Calculated properties

Q: What does PBEsol give for K3TaNb2O9 in Cm?
A: The average electron effective mass is 0.48 mₑ.

Q: What does PBEsol give for Rb3Ge3Br2ClI6 in Cm (-0.75% biaxial strain in the (001) plane)?
A: The average electron effective mass is 0.12 mₑ.

Task: estimate the PBE result for La2PbHfO6 in R-3 (at 2 GPa).
Answer: average electron effective mass 1.87 mₑ

Task: estimate the LAK result for TiZrO4 in R-3m (at 20 GPa) (remark: doubtful).
Answer: average electron effective mass 1.87 mₑ